| crystal | space group | case | method | frequency of the lowest Γ-point optical mode (negative values denote imaginary frequencies) [cm^-1] |
|---|---|---|---|---|
| cubic Pt3Au | Pm-3m, #221 | - | DFT (PBE) | 107.2 |
| rhombohedral ordered Sn0.3Si0.7 | R3m, #160 | -2.4% (0001) biaxial strain, out-of-plane dimension fixed | PET-OMat-S (machine-learned potential) | 43.36 |